First-principles data

Within r2SCAN+rVV10, a C atom (in C7H7O; bonded to 3 C) of reacted benzaldehyde (turned into C7H7O (with H from the slab, on Si)) on H-terminated Si(100)-(2×1) (one H per dimer atom) (0.85 nm⁻² coverage) (remark: other products may be lower) is found to have a length of the shortest carbon–carbon bond of 1.39 Å, a d_max(C–C) of 1.50 Å and a vertical distance above the highest heavy atom of the adsorbate-free surface of 2.8 Å.
Within ωB97M-V//ωB97X-D3(BJ), gaseous NiCpH (name: (cyclopentadienyl)hydridonickel) (remark: the singlet is spin-contaminated, so the true gap is probably about twice this) is found to have a ΔE(triplet → singlet) excluding zero-point energy of 0.42 eV.
an isolated In⁰–Bi⁰ atom pair (lowest of the calculated electronic states) was studied in scalar-relativistic r2SCAN, where its E_HOMO at R = 1.5 Å equals -6.10 eV, its E_HOMO at R = 1.6 Å equals -5.90 eV, its E_HOMO at R = 1.8 Å equals -5.58 eV, its E_HOMO at R = 2 Å equals -5.30 eV, its E_HOMO at R = 2.2 Å equals -5.00 eV and its E_HOMO at R = 2.4 Å equals -4.75 eV.
A Hf atom (bonded to 7 O at 1.94 to 2.76 Å; 0.8 Å into the amorphous HfO2 from the interface) in a stack of amorphous HfO2 capped with amorphous La2O3 was studied in r2SCAN ΔSCF on HSE06 geometries (remark: atoms' shifts narrowly missed their lab check; one small model of the interface; the frozen core made Hf's shifts 21% too large in test molecules), where its Hf 4f chemical shift from the average binding energy in the bulk-like region of the amorphous HfO2 equals -0.34 eV.
a 3-atom Rh cluster on bare bixbyite In2O3(111) (most stable structure found, including reactions with the surface) was studied in r2SCAN+rVV10 (remark: this method missed its lab check; it reacts with the surface, and a lower structure may well be missing), where its binding energy per atom relative to isolated adatoms (positive = bound) equals 0.84 eV, its excess energy per atom relative to the bulk metal equals 2.02 eV and its average energy per atom needed to remove all atoms of the cluster from the surface to vacuum as free atoms equals 3.77 eV.
the gas-phase dissociative ionization e⁻ + GeCp2 → GeCp⁺ + Cp + 2 e⁻ was studied in r2SCAN-D4//ωB97X-D3(BJ) (remark: not checked against measurements), where its Eth (thermochemical, 0 K) equals 7.77 eV.
Within HSE06-D3//r2SCAN+rVV10, C2H6 adsorbed on hydroxylated hexagonal La2O3(0001), with 10.0 OH per nm² (coverage 0.83 per nm², intact) (remark: not checked against measurements; one of several forms of this termination; the surface is metastable, as it has a lower form) is found to have an E_ads (negative for stable adsorption) of -0.38 eV.
Within rev-vdW-DF2, SiH2* → SiH* + H* on Rh(111) (remark: further bonds break past the saddle) is found to have a Si–H distance in the transition state, breaking bond of 1.95 Å, a transition-state imaginary-mode wavenumber with immobile slab atoms, sign dropped of 125 cm⁻¹, a net Bader charge of the adsorbate at the transition state of 0.59 e and a ZPE correction to the forward barrier of -0.02 eV.
An O atom (bonded to 2 Ga and 1 Zn at 1.85 to 2.04 Å) in amorphous In-Ga-Zn-O (In:Ga:Zn = 1:2:1) (sample 4, generated by quenching, no defect introduced) was studied in r2SCAN with semicore states (remark: such values missed their lab check; a learned potential made the glass), where its nuclear quadrupole coupling constant C_Q of ¹⁷O equals 4.47 MHz.
O solute at the Σ3 (112)[1-10] STGB in fcc Cu (solute concentration at the boundary of 1 atom/0.63 nm²) was studied in RPBE (remark: the same calculation in r2SCAN missed its lab check), where its solute trapping energy at the most stable trap site relative to an interstitial site in bulk Cu, negative if trapped equals -0.66 eV.
Within PBE0-D3(BJ)//ωB97X-D3(BJ), the gas-phase dissociation disilazane → SiH3NHSiH2 + H (remark: not checked against measurements) is found to have a D_0 of 3.66 eV.
Within one-shot HSE06 on r2SCAN+rVV10 orbitals and geometries, an unsupported 5-cation-layer (111) slab cleaved from ferroelectric o-HfO2 (Pca21) (ε_biaxial = +3%, bare slab, polar axis ∥ [001]) (remark: not checked against measurements; the k-mesh can miss a band edge) is found to have a bulk-based EA of the positively polarized surface of 1.40 eV and a bulk-based EA of the negatively polarized surface of 2.21 eV.
Within ωB97X-D3(BJ), gaseous Al(acac)3 (name: tris(acetylacetonato)aluminium) is found to have a distance between the central Al atom and a coordinating O atom of 1.886 Å, a smallest oxygen–aluminum–oxygen angle of 89 deg and a largest O–Al–O bond angle of 180 deg.
An O atom (bonded to 2 In, 1 Ga and 1 Zn; 2.83 Å from the defect) at interstitial H (charge -1; as H on metal; nearest metals Zn at 1.6 Å, In at 2.0 Å, Zn at 3.0 Å, Ga at 3.1 Å and Zn at 3.2 Å) in amorphous In-Ga-Zn oxide (In:Ga:Zn = 5:1:6) was studied in HSE06 on r2SCAN geometries (remark: such values missed their lab check; a learned potential made the glass; usually not the lowest form at this charge), where its nuclear quadrupole coupling constant C_Q of ¹⁷O equals -3.18 MHz.
Within B2GP-PLYP-D3(BJ)//ωB97X-D3(BJ), the electron-impact fragmentation of Si(CF3)Cl gas into a rearranged Si(CF3)⁺ cation and the atomic anion Cl⁻ (remark: not checked against measurements) is found to have an Eth (thermochemical, 0 K) of 7.45 eV.
Within harmonic transition-state theory on r2SCAN+rVV10//rev-vdW-DF2, the reaction CCO* → C2* + O* on Ru(10-11) (remark: the same calculation in rev-vdW-DF2 missed its lab check on barriers) is found to have a 200 °C forward rate constant, log10(k/s⁻¹) of -2.9, a 300 °C forward rate constant, log10(k/s⁻¹) of -0.3, a 400 °C forward rate constant, log10(k/s⁻¹) of 1.5 and a log10 of the backward rate constant in site⁻¹ s⁻¹ at 300 °C and unit coverages of -2.9.
the first transition state in the aqueous cleavage of the Si-O bond of Si(OH)3-OGe(OH)3 (a cluster model of SiGe's oxide) by F⁻ (3 further explicit waters, etchant at 1 mol/L, associative path; at this point: Si-F forms) was studied in ωB97M-V/SMD//B3LYP-D4, where its Si–O(leaving group) Wiberg bond index equals 0.70, its intrinsic atomic orbital (IAO) charge on the Si center equals 1.90 e, its charge of the departing O atom in the intrinsic atomic orbital basis equals -0.98 e and its WBI of the forming Si–F bond equals 0.24.
an isolated Rb⁰–Y⁰ atom pair (most stable electronic state found within the spin-unrestricted approach) was studied in scalar-relativistic r2SCAN, where its ⟨S²⟩(R = 2.2 Å) equals 2.03, its ⟨S²⟩(R = 2.4 Å) equals 2.05, its ⟨S²⟩(R = 2.6 Å) equals 2.08, its ⟨S²⟩(R = 2.8 Å) equals 2.12, its ⟨S²⟩(R = 3 Å) equals 2.15 and its ⟨S²⟩(R = 3.25 Å) equals 2.18.
EtSH adsorbed on bare β-Si3N4(0001) (coverage 0.67 per nm², intact) was studied in RPA+rSE@PBEsol//r2SCAN+rVV10 (remark: not checked against measurements; the surface is metastable, as it has a lower form; at best metastable, as a reacted form is lower in r2SCAN+rVV10), where its E_ads (negative for stable adsorption) equals -1.86 eV.
A Pt atom (in C9H15Pt; bonded to 8 C) of the adsorbed product of the step Pt(MeCp)Me3 → C9H15Pt* + H* (Pt(MeCp)Me3 dissociates at a C-H bond of the ring's methyl) on Ir(111), with a quarter layer of O in fcc hollows (2×2) (coverage 0.98 per nm²) was studied in PBEsol ΔSCF on r2SCAN+rVV10 geometries (remark: not checked against measurements; the product may have lower forms; less sure for a transition metal in a compound), where its core-level Pt 4f7/2 binding-energy shift (relative to Pt bonded to 8 C in gaseous Pt(MeCp)Me3, after adding the adsorbate-free surface's work function) equals 0.08 eV.
A surface Ru atom (bonded to H, 6 Al and 4 Ru; level with the adsorbate-free surface's top heavy atom) beside reacted HCl (split into Cl (on Al and Ru) and H (on Ru)) on bare RuAl (110) substrate (1.00 nm⁻² coverage) was studied in PBEsol ΔSCF on r2SCAN+rVV10 geometries (remark: its lab check passed, but had no case like this; its calibration, in a metal, may not carry over; other products may be lower), where its Ru 3d5/2 core-electron binding energy (CEBE) from EF on a scale anchored to one measured line equals 278.62 eV.
Within r2SCAN meta-GGA, Ag (metallic silver) in Fm-3m (under [110] uniaxial tensile stress) (remark: not checked against measurements) is found to have an engineering strain corresponding to the ideal tensile strength of 7.5 %.
Mg_Ga in free-standing monolayer GaSe was studied in HSE06 hybrid DFT (remark: such sites, shapes and spins missed their lab check), where its net magnetic moment from spin at q = -1 equals 0.0 Bohr magnetons, its nearest-neighbor Mg–Se distance in charge state -1 equals 2.56 Å and its Bader charge of the Mg atom in charge state -1 equals 1.58 e.
Within HSE06+rVV10 on r2SCAN+rVV10 geometries, one Mn atom on free-standing nanoporous graphene with a pore made by removing one carbon hexagon, its 6 rim atoms replaced by O (remark: the same calculation in r2SCAN+rVV10 missed its lab check) is found to have a −ΔE_ads at the most stable site, relative to the free atom of 0.69 eV, an ETS − E_free atom for penetration through the sheet of 0.43 eV, an energy change from an adatom on the pristine sheet to the most stable site of -0.66 eV and an energy difference between the penetration transition state and an adatom on the pristine sheet, positive if the transition state is higher of 0.47 eV.